r²SCAN predicts that a neutral native gold interstitial (Au_{i}) in In2CuAu9 (P4/mmm, #123) (24-atom simulation cell) has a density of states within about 0.4 eV of the Fermi level of 0.291 states/eV per atom.
OFR2 predicts that Au substituting for Ag in PtAg (Pmmn) (1 in 16) has a density of states within about 0.4 eV of the Fermi level of 0.464 states/eV per atom.